Simulation summary

## amorphous InGaZnO4, O atom (bonded to 2 In and 2 Zn; 2.82 Å from the defect) at an O vacancy (charge 0; the missing O was bonded to 3 In and 1 Ga; nearest metals Ga at 1.4 Å, In at 1.9 Å, In at 2.2 Å, In at 2.6 Å and Ga at 3.4 Å)
DFT-r2SCAN results
remark: not checked against measurements; a learned potential made the glass; with the core hole its sign may differ
initial-state O 1s binding-energy shift (relative to its element's mean in the defect-free film): -0.50 eV
initial-state O 1s binding-energy shift (relative to the same atom without the defect): 0.06 eV